At the r2SCAN+rVV10 level, the ligand transfer F* + AlCl(CH3)2 → CH3* + AlFCl(CH3), which hands CH3 to a top In atom (originally bonded to 3 O and 3 F) on fluorinated bixbyite In2O3(111), with 3.4 F per nm² (1.78 nm² cell) (remark: not checked against measurements) shows an initial-state adsorption energy E_ads (negative values indicate binding) of -2.35 eV, a reaction energy at infinite separation of both reactants and products of 0.07 eV, a reaction energy from the separated reactants to the adsorbed products, before desorption of -2.99 eV and a ΔE_des of the gaseous product of 3.07 eV.
According to DFT (LDA), wurtzite AlN alloyed with Ca and Zr at 16.7% and 16.7% of the cation sites, respectively ((0001) film at -3% biaxial strain, one quasi-random Al32Ca8Zr8N48 cell) (remark: not checked against measurements) has an ε_⊥(0) relative to c at fixed strain of 10.82 and a static dielectric constant along c at fixed strain of 12.42.
At the DFT-PBEsol level, cubic InP (indium phosphide) (F-43m) (in tension along [111], other stresses relaxed) (remark: the same calculation in r2SCAN missed its lab check) shows an ideal tensile strength (ITS, first local maximum in true stress) of 12.5 GPa.
According to DFT-r2SCAN, C on O's site next to W on Hf's site in monoclinic HfO2 (P21/c) (charge -2, at a 4-fold site of O, C1 symmetry, local vibrational mode: the only one) (remark: its lab check passed, but had no case like this; may lie within the host's longitudinal optical band) has a ν_harm of 860 cm⁻¹ and a harmonic frequency with ¹³C substituted for ¹²C at the defect C atom of 833 cm⁻¹.
At the RPBE level, a lone Ru adatom at a square-microfaceted A step on Pt(111) (remark: the same calculation in r2SCAN+rVV10 missed its lab check on barriers; the adatom is metastable, as it's lower once it enters or rearranges the surface) shows an E_a for hopping on the upper terrace of 0.187 eV, an edge-diffusion activation barrier at the lower step edge (hop mechanism) of 0.852 eV, a hopping barrier for interlayer transport down the step, measured from the upper-edge site of 0.498 eV, an Ehrlich–Schwoebel barrier for hopping (step-descent saddle energy minus terrace saddle energy) of 0.104 eV, an exchange barrier for interlayer transport down the step, measured from the upper-edge site of 0.152 eV and an Ehrlich–Schwoebel barrier for exchange (step-descent saddle energy minus terrace saddle energy) of -0.242 eV.
At the ωB97X-D3(BJ) level, gaseous ZrF4(OMe2) (name: (dimethyl ether)tetrafluorozirconium) shows a shortest central atom–ligand distance d(Zr–F) of 1.911 Å, a maximum centre-to-ligand Zr–F distance of 1.923 Å, a zirconium–oxygen distance of 2.355 Å, a smallest angle between two Zr–F bonds at the same Zr atom of 100 deg, a widest angle at zirconium between two Zr–F bonds of 120 deg and a smallest angle between Zr–F and Zr–O bonds at the same Zr atom of 80 deg.
According to r2SCAN+rVV10, polar orthorhombic (Pca21) Hf0.5Zr0.5O2 with Y on 3.12% of the cation sites and Ta on 3.12% of the cation sites (stress-free, one quasi-random Hf15Zr15YTaO64 cell, single domain, axis 1 the long one and 3 along the polarization as counted from fluorite) (remark: not checked against measurements) has an elastic constant C11 of 384 GPa, an elastic constant C22 of 400 GPa, an elastic constant C33 of 384 GPa, an elastic constant C23 of 129 GPa, an elastic constant C13 of 113 GPa and an elastic constant C12 of 150 GPa.
According to DFT-r2SCAN, the β-Ga2O3 (001) twin boundary has a r_max of interstitial sites (site centre to nearest nucleus) of 2.98 Å.
According to PBEsol on HSE06 geometries, a Na dopant on a Ga site in wurtzite gallium nitride (charge -1, spin 1/2, about Cs symmetry, nucleus: Ga with 4 N at 1.93 to 1.94 Å, 1.94 Å from the atom with the most spin, mean of 2 alike) has a nuclear quadrupole coupling constant (NQCC) of gallium-69 of 10.9 MHz and an atomic spin population (Voronoi partitioning) of -0.002 electrons.
At the ωB97M-V/C-PCM//B3LYP-D4 with no outer waters and a literature proton hydration energy level, the aqueous equilibrium [Fe(NO3)(H2O)5]²⁺ ⇌ [Fe(NO3)(OH)(H2O)4]⁺ + H⁺ (ligand, in any protonation state: nitrate) (remark: the same calculation in ωB97M-V/SMD missed its lab check; a structure keeps a stray imaginary mode) shows an acid ionization constant (pK_a) at 25 °C of -9.6.
According to r2SCAN+rVV10, one Zn atom on free-standing monolayer h-BN with a four-atom hole (one N and its three neighbours) whose 6 rim atoms each carry one H (where it lands) (remark: this method missed its lab check) has a distance of the atom from the monolayer mid-plane of 3.02 Å.
At the DFT-PBEsol level, Al,Ta-codoped polar orthorhombic Hf0.5Zr0.5O2 (Pca2₁) with 3.12% Al and 3.12% Ta on the cation sites (stress-free, one quasi-random Hf15Zr15AlTaO64 cell, single domain, axis 1 the long one and 3 along the polarization as counted from fluorite) (remark: not checked against measurements) shows an e33 piezoelectric coefficient of -1.52 C/m2, an e31 piezoelectric coefficient of -1.91 C/m2, an e32 piezoelectric coefficient of -1.68 C/m2, an e15 piezoelectric coefficient of -0.32 C/m2 and an e24 piezoelectric coefficient of 0.75 C/m2.
At the RPBE//rev-vdW-DF2 level, an adlayer of atomic C on Si-terminated Mo5Si3(110) (1.01 nm² cell) (remark: not checked against measurements) shows a mean energy of formation per adsorbate from CH4(g) and H2(g) at 1.0 per nm² of 2.44 eV.
According to DFT (LDA), wurtzite AlN with In on 16.7% of the cation sites and Y on 16.7% of the cation sites (stress-free, one quasi-random Al32In8Y8N48 cell) (remark: the same calculation in r2SCAN+rVV10 missed its lab check) has a piezoelectric coupling coefficient k_t^2 of 9.6 %.
At the one-shot HSE06 on r2SCAN+rVV10 orbitals and geometries level, a free-standing (001) film of 6 cation layers cut from monoclinic (P21/c) HfO2 (2×1 cell, bare, doped with 2 La for Hf and 1 O vacancy per 53 Å² cell, dopants in the second cation layer) (remark: not checked against measurements; the k-mesh can miss a band edge) shows an IP (surface near the dopants) of 7.08 eV, an ionization energy (IE) on the side opposite the dopants of 8.18 eV, a depth of the conduction band minimum below the vacuum level of the face near the dopants of 2.24 eV, a χ (surface far from the dopants) of 3.34 eV and a theoretical energy band gap (counting any surface states) of 4.8 eV.
At the DFT-PBEsol level, the solute Mo on the (111) surface of cubic Cu (copper) (Fm-3m) (unreconstructed, with the A step (close-packed, with a square microfacet), on the vicinal (557) surface with terraces 12.4 Å wide, one Mo per 7.6 Å of step, with Mo as an adatom on the terrace, in an fcc hollow) (remark: converged only to about 0.04 eV) shows a ΔΦ relative to the clean surface of -0.61 eV.
At the HISS level, Mg on Si's site in 4H-SiC (P63mc) (on the quasi-cubic site of Si, net spin 2 μB at charge 0 and 1 μB at charge -1) shows a configuration coordinate displacement ΔQ for the 0/-1 transition of 0.82 amu^½ Å and a ΔR_max between charge states 0 and -1 of 0.08 Å.
At the LAK + Boltzmann transport with a constant relaxation time level, tetragonal HgPd5P (P4/mmm) (r2SCAN structure) (remark: the same calculation in r2SCAN missed its lab check on Hall coefficients for a constant mean free path; the mean Hall coefficient's sign depends on the scattering that is assumed) shows an ordinary Hall effect (OHE) coefficient in a weak a-axis magnetic field at 295 K (negative for electrons) of 0.460 ×10⁻¹⁰ m³/C, an ordinary Hall resistivity per unit field ρ_H/B at 295 K for weak B along c (negative for electron-like conduction) of -0.910 ×10⁻¹⁰ m³/C and a 295 K ordinary Hall coeff. (low field, avg. over directions, − for electrons, + for holes) of 0.003 ×10⁻¹⁰ m³/C.
At the scalar-relativistic ωB97M-V level, a two-atom system of uncharged Ar and Lu in free space (lowest electronic state found, relative to the separate atoms) (remark: not checked against measurements) shows an energy relative to the separated atoms at R = 3.5 Å of 0.038 eV.
At the DFT-r2SCAN level, the R3m phase of InGaZnO4 with silicon impurities occupying 6.25% of the gallium lattice sites (7.7×10²⁰ per cm³) (crystal with Ga and Zn in separate layers, periodic array of neutral dopants, at the undoped r2SCAN lattice, no spin-orbit coupling) (remark: not checked against measurements) shows a number of conduction-band electrons per donor of 1.
At the r2SCAN-D4/SMD//B3LYP-D4 with 12 explicit outer waters level, the ionization equilibrium [Si(H2SiO4)(OH)3]⁻ ⇌ H⁺ + [SiO(H2SiO4)(OH)2]²⁻ in water (ligand, in any protonation state: silicate) (remark: the same calculation in ωB97M-V/SMD missed its lab check; the method's mean absolute error on like measurements is 2.6 log units) shows an acid ionization constant (pK_a) at 25 °C of 11.3.
According to DFT-r2SCAN, Ge-doped polar orthorhombic (Pca2_1) ZrO2 with Ge on 6.25% of the cation sites and uncompensated vacancies on 3.12% of the O sites (stress-free, one quasi-random Zr30Ge2O62 cell, uniform polarization reversal with the polar and spacer layers swapping roles) (remark: not checked against measurements) has a ferroelectric switching barrier of 47.3 meV per formula unit, an E_reversed − E_initial (dopants fixed in place) of 36.1 meV per formula unit and a c-axis spontaneous polarization, half the polarization change on switching of 38.1 μC/cm2.
At the r2SCAN+rVV10 level, an S atom (in CH3O2S; bonded to 2 O and C, and to Ru of the surface) of reacted MeSO3H (split into CH3O2S (on Ru) and OH (on Ru)) on adsorbate-free Ru (0001) facet (coverage 0.99 per nm²) (remark: other products may be lower) shows a S-O bond distance of 1.52 Å, a S-C bond distance of 1.78 Å, a length of the S-Ru bond to the substrate of 2.26 Å and a height along the surface normal, measured from the adsorbate-free slab's topmost heavy atom of 2.1 Å.
At the HSE06 on r2SCAN geometries level, a Ga atom (neighbours O at 1.91, 1.92, 1.94, 1.95 and 1.99 Å; nearest metal Ga at 2.92 Å; 2.41 Å from the defect) at interstitial H (charge +1; as a hydroxyl; nearest metals Ga at 2.4 Å, Ga at 2.4 Å, Ga at 2.7 Å, Ga at 2.8 Å and Ga at 3.0 Å) in amorphous In-Ga oxide (In:Ga = 1:2) (remark: such values missed their lab check; a learned potential made the glass; includes a lasting rearrangement of the glass) shows a gallium-71 quadrupolar coupling C_Q of 20.3 MHz and an asymmetry parameter of the nuclear quadrupole interaction of 0.25.
At the r2SCAN+rVV10 level, a shorted capacitor of wurtzite Al0.67Sc0.33N (0001) on Pt(111) and under Al(111) (8 cation planes thick, ordered alloy with zigzag chains of the rarer cation, fcc Pt and fcc Al strained to fit the film, abrupt single-domain model, polarized toward the top interface, planes counted from the interface that the polarization points away from) (remark: not checked against measurements) shows an average atoms-in-molecules (AIM) charge per cation in cation layer 1 of 2.23 e, an average atoms-in-molecules (AIM) charge per cation in cation layer 2 of 2.23 e, an average atoms-in-molecules (AIM) charge per cation in cation layer 3 of 2.23 e, an average atoms-in-molecules (AIM) charge per cation in cation layer 4 of 2.23 e, an average atoms-in-molecules (AIM) charge per cation in cation layer 5 of 2.23 e and an average atoms-in-molecules (AIM) charge per cation in cation layer 6 of 2.23 e.
According to DFT-r2SCAN, a Zn atom (bonded to 4 O; 2.93 Å from the defect) at interstitial H (charge +1; as a hydroxyl; nearest metals Ga at 2.3 Å, Zn at 2.5 Å, Zn at 2.9 Å, In at 3.0 Å and In at 3.1 Å) in amorphous In-Ga-Zn-O (In:Ga:Zn = 2:2:1) (remark: not checked against measurements; a learned potential made the glass; without the cell's charged background, about 0.2 eV higher per unit of positive charge; with the core hole its sign may differ) has an initial-state chemical shift of the Zn 1s binding energy from its mean in the defect-free film of -0.19 eV and an initial-state chemical shift of the Zn 1s XPS binding energy from the same atom's defect-free value of 0.07 eV.
At the rev-vdW-DF2 level, interstitial N in the subsurface of Si-terminated ZrSi2(021) (axes c < a < b, 1.6 N atoms/nm², most stable site up to 2.58 Å deep) (remark: a host atom moved far off its site) shows a height h of N above the top atoms of the bare surface of -0.62 Å, a r(N–nearest Si) of 1.80 Å and a QTAIM charge of N of -2.04 e.
According to ωB97X-D3(BJ), gaseous P(CF3)2⁺ (singlet, rearranged, cation of: bis(trifluoromethyl)phosphorus) has a zero-point vibrational energy of 0.808 eV.
At the binary-encounter-Bethe (BEB) theory on Hartree-Fock orbitals with an ωB97M-V threshold level, gaseous Ga(NEtMe)3 (name: tris(ethylmethylamido)gallium) (remark: not checked against measurements) shows a peak value of the total electron ionisation cross-section Q_ion of 33.4 Å² and an electron energy E_max at peak ionization cross section of 77 eV.
According to DLPNO-CCSD(T)/CBS//B3LYP-D4 plus ωB97M-V/SMD solvation with no outer waters, the aqueous equilibrium [Hg(H2O)6]²⁺ + C2H8N2 ⇌ [Hg(C2H8N2)(H2O)3]²⁺ + 3 H2O (ligand, in any protonation state: ethylenediamine) (remark: the same calculation in ωB97M-V/SMD missed its lab check; the method's mean absolute error on like measurements is 9.5 log units) has a log stability constant (log₁₀ K) at 25 °C of 20.0.
At the r2SCAN with semicore states level, an O atom (bonded to 3 In and 1 Zn at 2.07 to 2.34 Å) in amorphous indium zinc oxide with an atomic In:Zn ratio of 1:1 (defect-free, quenched sample 4) (remark: such values missed their lab check; a learned potential made the glass) shows a ¹⁷O quadrupole coupling constant (C_Q) of 2.47 MHz.
At the r2SCAN+rVV10 with PBEsol's Born charges and ε∞ level, rutile TiO2 ((001) film at -1% biaxial strain, space group P42/mnm, the ideal rutile cell's axes a ≤ b, single domain at 0 K and fixed strain) (remark: this method missed its lab check; functionals disagree over twofold along one direction; undoped rutile TiO2 comes out much too soft) shows an average static dielectric constant of 238, a static ε_r perpendicular to the film surface of 321, an a-axis static dielectric constant of 196, a static dielectric constant along b of 196 and a static k value in the c direction of 321.